Simulation summary

compound  symmetry  case  theory  result
MoCo2Ti  I4/mmm, no. 139  P = 2.5 GPa  r²SCAN  lattice constant a 3.784 Å; lattice constant c 7.026 Å; density 8.639 g/cm³; mean distance to the nearest neighbour 2.582 Å; shortest distance from Co to its first shell of neighbours 2.582 Å; longest distance from Co to its first shell of neighbours 2.676 Å
Ni3AuInBi  P-6m2, no. 187  -  HSE  energy of formation 0.2 eV/atom
HfPdCu  I4mm, no. 107  (110)-plane biaxial strain: -1.5%, cell clamped out of plane  r²SCAN  density of states within about 0.2 eV of the Fermi level 0.354 states/eV per atom; mean Fermi velocity 5.383 10⁵ m/s; energy relative to the unstrained cell 9.734 meV/atom; mean in-plane stress, positive in tension -6.817 GPa
MgZn2Te3  Imm2, no. 44  -  r²SCAN  volume 30 Å³/atom